Simulation summary

We ran HSE06@PBE on the (0001) surface of alpha-quartz GeO2 [P3221] (11.4 Å film) and found that its calculated smallest direct gap is 5.696 eV. In the lab, bulk GeO2 (hexagonal, quartz type, P3121) shows a band gap of 6.6 eV.